Cs2HgGeSe4 (I-42m) by r2SCAN meta-GGA → orientationally averaged electronic relative permittivity ε$_r$,∞ 5.076, directionally averaged long-wavelength refractive index 2.253
Ti$_7$VC$_4$ (R3m, No. 160) by DFT (PBEsol) → elastic stiffness c33 291.2 GPa, elastic stiffness c44 56.37 GPa, VRH Poisson's ratio 0.292, polycrystalline longitudinal sound velocity 7.148 km/s, transverse elastic wave velocity in the polycrystal 3.872 km/s, Debye temperature from elastic wave velocities 551.1 K
Ba$_3$La$_4$O$_9$ (R3, No. 146) by LC-ωPBE → calculated direct gap E$_g$,dir 9.514 eV
ilmenite-type NaNbO$_3$, +2% (0001) biaxial strain by DFT (PBEsol) → softest optical mode frequency at q = 0 (negative if unstable) 154.7 cm⁻¹, orientationally averaged electronic relative permittivity ε$_r$,∞ 4.016, directionally averaged long-wavelength refractive index 2.004, birefringence (n$_e$ − n$_o$) -0.430
CaIr2C2 (Fddd) by OFR2 → V/N 14 Å^3/atom
NbO (P4/nmm) by DFT (PBEsol) (remark: without LO-TO splitting) → top zone-centre optical mode 502 cm⁻¹
PdB (I4/mmm, No. 139) by r2SCAN meta-GGA → volumetric mass density 7.256 g cm⁻³, average nearest-neighbour interatomic distance 1.918 Å, cell length a 3.815 Å, c 7.373 Å, average distance from the Pd site to its 4 nearest neighbors 2.155 Å
Ba$_2$MnTeO$_6$ (Fm$\bar{3}$m, No. 225), +1.5% (001) biaxial strain by HSE06 hybrid DFT (remark: not the ground state) → magnetic moment 0.5 μ_B/atom
Na$_2$CrOCl$_5$ (Cm, No. 8) by HSE06 hybrid DFT → calculated band gap E$_g$ 2.5 eV
Sc$_4$Ag$_4$Al$_3$In (Imm2, No. 44) by r2SCAN meta-GGA → volumetric mass density 5.783 g cm⁻³, average nearest-neighbour interatomic distance 2.747 Å, cell length a 4.563 Å, lattice parameter b 12.84 Å, c 7.912 Å, average distance from In to its 3 nearest neighbors 2.701 Å
CsRbLi$_4$AsP (Pmm2, No. 25) by DFT (PBEsol) (remark: doubtful) → direction-averaged hole mass m$_h$ (harmonic mean) 0.436 m_0
V$_2$Ni (P$\bar{3}$m1, No. 164) by v2-sregTM → D(E) averaged from about 0.2 eV below to about 0.2 eV above E$_F$ 1.481 states/eV per atom